1. wurtzite AlN (space group P63mc), Ga on Al's site next to Li on Al's site, charge 0, spin 1, about Cs symmetry, nucleus: Al with 4 N at 1.87 to 1.92 Å, 1.92 Å from the atom with the most spin: DFT-HSE06 (remark: the isotropic part lacks core polarization) smallest-magnitude principal component of A(²⁷Al) -10.6 MHz, ²⁷Al principal hyperfine constant Aii (middle in magnitude) -12.4 MHz, ²⁷Al principal hyperfine constant Aii (largest in magnitude) -12.6 MHz